## VO2 (Fmm2)
r2SCAN meta-GGA results
electronic DOS in a window of about ±0.2 eV centered on the Fermi energy: 0.411 states/eV per atom
Fermi velocity averaged over the Fermi surface: 1.544 10⁵ m/s
spin polarisation near the Fermi level: -74.31 %
largest local spin magnetic moment μ_spin: 0.656 Bohr magnetons

## Cu2SnSTe2 (P3m1)
r²SCAN-L results
remark: doubtful
electronic DOS in a window of about ±0.2 eV centered on the Fermi energy: 0.680 states/eV per atom

## 1T-Nb2CS2, at a pressure of 1 GPa
DFT-LDA results
electronic DOS in a window of about ±0.2 eV centered on the Fermi energy: 0.261 states/eV per atom

## Ta5Ag3 (C2/m), lattice parameters set to Mo5Ag3 values
LAK results
electronic DOS in a window of about ±0.2 eV centered on the Fermi energy: 0.698 states/eV per atom

## Zr3Co2Cu3 (P-62m)
LAK results
electronic DOS in a window of about ±0.2 eV centered on the Fermi energy: 0.840 states/eV per atom

## MnRuBr6 (C2/m)
rev-vdW-DF2 results
electronic DOS in a window of about ±0.2 eV centered on the Fermi energy: 0.753 states/eV per atom
spin polarisation near the Fermi level: -16.32 %
largest local spin magnetic moment μ_spin: 3.886 Bohr magnetons

## Rh6PdCu (C2/m)
r2SCAN meta-GGA results
electronic DOS in a window of about ±0.2 eV centered on the Fermi energy: 1.328 states/eV per atom

## Au5Zn (P-62m)
DFT-LDA results
electronic DOS in a window of about ±0.2 eV centered on the Fermi energy: 0.276 states/eV per atom

## Hf2ScN (P63/mmc)
DFT (PBEsol) results
electronic DOS in a window of about ±0.2 eV centered on the Fermi energy: 1.033 states/eV per atom
Hill-averaged shear modulus GH: 76.33 GPa
polycrystalline Young's modulus (Hill): 190.6 GPa
elastic stiffness coefficient c11: 257.1 GPa
elastic stiffness coefficient c12: 77.75 GPa
elastic stiffness coefficient c13: 57.59 GPa

## SrAg2Ga3 (P6/mmm)
WC results
electronic DOS in a window of about ±0.2 eV centered on the Fermi energy: 0.294 states/eV per atom

## Ca2NbO4 (I4/mmm), lattice parameters set to Sr2NbO4 values
r2SCAN meta-GGA results
electronic DOS in a window of about ±0.2 eV centered on the Fermi energy: 0.458 states/eV per atom

## ScPt5Sb (P4/mmm), at a pressure of 4.5 GPa
HSE06 hybrid DFT results
electronic DOS in a window of about ±0.2 eV centered on the Fermi energy: 0.086 states/eV per atom